Computed values

LiPN2 (I-42d), -1.5% biaxial strain in the (001) plane, other dimensions held; r2SCAN; electron effective mass m* 0.43 mₑ